{"compound": "β-Si3N4", "space_group": "P63/m", "system": "interstitial H, net spin 1 μB at charge 0 and 0 μB at charge -1, in a metastable form at charge 0", "method": "HSE06 hybrid DFT", "remark": "one charge is never the lowest (negative U); such energies were too low in their lab check", "vertical emission energy if radiative (electron capture at charge 0) [eV]": 2.04, "vertical photoionization energy (electron release from charge -1) [eV]": 5.25, "vertical emission energy if radiative (hole capture at charge -1) [eV]": 0.51, "vertical photoionization energy (hole release from charge 0) [eV]": 3.73}
{"compound": "4H-SiC", "space_group": "P63mc", "system": "B on Si's site next to a vacancy of C, on the hexagonal site of C and the quasi-cubic site of Si, net spin 1 μB at charge 0 and 0 μB at charge -1", "method": "HISS", "remark": "such values missed their lab check", "vertical emission energy if radiative (electron capture at charge 0) [eV]": 0.16, "vertical photoionization energy (electron release from charge -1) [eV]": 1.17, "vertical emission energy if radiative (hole capture at charge -1) [eV]": 2.51, "vertical photoionization energy (hole release from charge 0) [eV]": 3.52}